DFT results

Crystal & Symmetry & System & Theory & Remark & Result & expt. \\
\hline
Co4Nb3Ta & #107 & - & SevenNet-l3i5 (machine-learned potential) & doubtful: it relaxed to a cell whose proportions differ from the given one's by over 8% & G_Hill 49.46 GPa; Hill-averaged Young's modulus 139.7 GPa; elastic constant C11 355.4 GPa; elastic constant C12 159.1 GPa; elastic constant C13 244.3 GPa; elastic constant C33 479.0 GPa & - \\
CoMn2RhZn4 & #123 & m/n superlattice, m = 2, n = 2 & AM05 & - & net magnetic moment μ 1.03 μB/atom & - \\
WC-type MoN & - & - & RPA@r2SCAN & - & enthalpy of formation -0.29 eV atom⁻¹ & MoN (phase not stated): formation enthalpy -0.369 eV/atom \\
La4Pd4CuAg & Pmmm & 1 + 1 superlattice & SOGGA & - & theoretical Eg 0.00 eV & - \\
At2Pb & - & 2D form, bilayer, parallel stacking, At over Pb & PBEsol+SOC & - & ionization energy 5.14 eV & - \\
Al2MgS2Se2 & #81 & m/n superlattice, m = 2, n = 2 & PET-OMAD-S (machine-learned potential) & - & enthalpy of formation -1.07 eV atom⁻¹ & - \\
HgPRu2 & #63 & - & PBEsol+DMFT & - & largest lasting magnetic moment of any d shell in the paramagnetic regime 0.179 μ_B; max. d-shell μ_inst 1.458 μ_B; quasiparticle mass renormalization 1.274 & - \\
CaSi4U & #119 & m/n superlattice, m = 1, n = 1 & PET-OMat-S (machine-learned potential) & - & G_Hill 41.82 GPa; Hill-averaged Young's modulus 107.7 GPa; frequency of the highest optical mode at Γ in the computed cell 459.9 1/cm; Voigt-Reuss-Hill Poisson ratio ν_VRH 0.288; vL (polycrystal) 4.953 km s⁻¹; transverse acoustic velocity vT in polycrystalline form 2.704 km s⁻¹ & - \\
Co2CrIn & #225 & - & BEEF-vdW & - & enthalpy of formation 0.22 eV atom⁻¹ & - \\
Ge2SSeSn2Te2 & #6 & m/n superlattice, m = 1, n = 1 & WC & doubtful: it includes the strain energy of another functional's geometry & enthalpy of formation -0.26 eV atom⁻¹ & - \\
HfRuSi & P-6m2 & - & PBEsol & - & Debye temperature from elastic constants 331.7 K & - \\
Ga4GeLa2Pd2Si & #25 & m/n superlattice, m = 1, n = 1 & vdW-DF-C09 & - & density of states within about 0.4 eV of the Fermi energy 0.281 states/eV per atom & - \\
Fe4Co2MnNi & Pmmm & 1 + 1 superlattice & PBEsol & doubtful & theoretical Eg 0.00 eV & - \\
Bi2Po3 & - & 2D form, bilayer, 180° twist, Po above subsurface Po & r2SCAN+D3(BJ) & doubtful & ionization energy 4.79 eV & - \\
Co4CuRhTi2 & #123 & m/n superlattice, m = 1, n = 1 & r2SCAN & doubtful & elastic constant C13 138.5 GPa; elastic constant C33 226.8 GPa; elastic constant C44 139.8 GPa; highest spin magnetic moment among all atomic sites 1.371 μ_B; Voigt-Reuss-Hill Poisson ratio ν_VRH 0.285; vL (polycrystal) 6.045 km s⁻¹ & - \\
AgAuIn6La2 & #99 & m/n superlattice, m = 1, n = 1 & HSE06 & - & enthalpy of formation -0.53 eV atom⁻¹ & - \\